| Compound | Symmetry | Case | Method | Mean separation ⟨d⟩ between chromium and its 3 closest neighbors [Å] | Mean separation ⟨d⟩ between vanadium and its 3 closest neighbors [Å] |
|---|---|---|---|---|---|
| C2CrMoTaV | Pm, monoclinic | 1:1 superlattice | r²SCAN | 2.001 | 2.050 |